{"compound": "Ti3CuN", "space_group": "P63/mmc", "method": "SCAN+rVV10", "energy of formation [eV/atom]": -0.85}
{"compound": "tetragonal Sc4AgZn", "space_group": "P4/mmm", "method": "DFT (PBEsol)", "volume [Å³/atom]": 20.6}
{"compound": "monoclinic Li2SnGeSe3S", "space_group": "Cm", "system": "+1.6% biaxial strain in the (100) plane", "method": "DFT (r2SCAN)", "lowest optical phonon at the zone centre (negative if imaginary) [cm⁻¹]": 38.04, "mean electronic relative permittivity": 7.275, "long-wavelength refractive index (mean over directions)": 2.697}
{"compound": "Pt2Mo-type VNi2", "space_group": "Immm", "system": "-2.4% biaxial strain in the (001) plane, other dimensions held", "method": "DFT (PBEsol)", "remark": "without LO-TO splitting", "top optical phonon [cm-1]": 309}
{"compound": "HfZrO4", "space_group": "Pc", "system": "+1% biaxial strain in the (001) plane", "method": "DFT (r2SCAN)", "longest distance from Zr to its first shell of neighbours [Å]": 2.276, "strain normal to the (001) plane [%]": -0.670}
{"compound": "cubic LiZrRhSn", "space_group": "F-43m", "system": "-2.25% biaxial strain in the (001) plane", "method": "DFT-LDA", "energy relative to the unstrained cell [meV/atom]": 10.89, "mean in-plane stress, positive in tension [GPa]": -4.864}
{"compound": "tetragonal Cs2SnCl4I2", "space_group": "I4/mmm", "method": "DFT (r2SCAN)", "mean electron mass [m_e]": 0.45}
{"compound": "CsRbGa2O4", "space_group": "I-4", "method": "r2SCAN+D4", "energy of formation [eV/atom]": -2.02}
{"compound": "tetragonal Sc2NiZn", "space_group": "P4/mmm", "method": "DFT (r2SCAN)", "remark": "doubtful", "mean Fermi velocity [10⁵ m/s]": 4.765}
{"compound": "Ba3Lu2O7", "space_group": "I4/mmm", "method": "hybrid DFT (HSE06)", "energy of formation [eV/atom]": -2.65}
{"compound": "orthorhombic CdZn2STe2", "space_group": "C222", "method": "PET-OMAD-S (machine-learned potential)", "shear modulus (Hill average) [GPa]": 22.01, "Young's modulus (Hill average) [GPa]": 58.60, "Poisson's ratio (Hill average)": 0.331, "longitudinal speed of sound in a polycrystal [km/s]": 3.772, "transverse speed of sound in a polycrystal [km/s]": 1.896, "elastic Debye temperature [K]": 219.5}
{"compound": "tetragonal Fe8Co2SnGe", "space_group": "I4/mmm", "method": "DFT (PBEsol)", "density of states within about 0.4 eV of the Fermi level [states/eV per atom]": 0.867, "spin polarisation near the Fermi level [%]": -6.72, "shear modulus (Hill average) [GPa]": 79.23, "Young's modulus (Hill average) [GPa]": 210.0, "elastic constant C11 [GPa]": 318.4, "elastic constant C12 [GPa]": 95.32}